Crystal	Symmetry	Method	Formation energy [eV per atom]
TaIr2B4	Immm, No. 71	r²SCAN	-0.40